Calculated properties

PBEsol predicts that SnCl2F in I4/mmm, #139 (under 4 GPa pressure) has an orientationally averaged effective hole mass (harmonic average) of 0.399 m₀.
r²SCAN gives La2Ti2O7 in C2/m, #12 (remark: doubtful) an orientationally averaged effective hole mass (harmonic average) of 1.609 m₀.